{"compound": "inverse trirutile Cr2O6Te", "method": "r2SCAN+U", "m_e* (DOS) [m₀]": 1.7, "conduction band effective density of states N_c at room temperature [per cm³]": 5.6e+19, "CB1–CB2 separation within the CBM spin channel [eV]": 0.00, "hole effective mass m_h* [m₀]": 5.2, "hole DOS mass m_dh [m₀]": 5.6, "N_V (300 K) [per cm³]": 3.3e+20}
{"compound": "WMo3Se4S4", "space_group": "P3m1", "method": "r2SCAN+rVV10", "m_e* (DOS) [m₀]": 1.2, "conduction band effective density of states N_c at room temperature [per cm³]": 3.5e+19, "spacing of the two lowest CBs [eV]": 0.32, "hole effective mass m_h* [m₀]": 0.95, "hole DOS mass m_dh [m₀]": 0.85, "N_V (300 K) [per cm³]": 2e+19}
{"compound": "KNaS", "space_group": "Pnma, no. 62", "method": "r²SCAN", "m_e* (DOS) [m₀]": 0.32, "conduction band effective density of states N_c at room temperature [per cm³]": 4.4e+18, "spacing of the two lowest CBs [eV]": 1.38, "hole effective mass m_h* [m₀]": 3.2, "hole DOS mass m_dh [m₀]": 3.7, "N_V (300 K) [per cm³]": 1.8e+20}
{"compound": "TlHBr2", "space_group": "I4/mcm", "method": "r2SCAN+rVV10", "m_e* (DOS) [m₀]": 0.30, "conduction band effective density of states N_c at room temperature [per cm³]": 4.2e+18, "spacing of the two lowest CBs [eV]": 1.75, "hole effective mass m_h* [m₀]": 0.59, "hole DOS mass m_dh [m₀]": 0.57, "N_V (300 K) [per cm³]": 1.1e+19}